Computed values

## MoYO₃ (Pnma), neutral vacancy on the O sublattice (VO), under oxygen-rich conditions
r²SCAN results
defect formation enthalpy ΔHf: 5.4 eV

## Lu2PdO4 (P21/c), neutral O vacancy, O-rich
r²SCAN results
defect formation enthalpy ΔHf: 4.3 eV

## ordered Ga₀.₅Al₁.₅O₃ (P1̄), neutral vacancy on the Al sublattice (VAl), under aluminum-rich conditions
r²SCAN results
defect formation enthalpy ΔHf: 12.6 eV

## MnLa₃N₅ (I4/mcm), neutral vacancy on the N sublattice (VN), under nitrogen-rich conditions
r2SCAN+rVV10 results
defect formation enthalpy ΔHf: 0.1 eV